Computed values

Sn$_{3}$ZrS$_{5}$Te$_{3}$ (space group P3m1), I on the S site (site 1 of 5), 1 in 15
functional: MS-PBEl
average DOS within approximately ±0.4 eV of the Fermi level: 0.261 states/eV per atom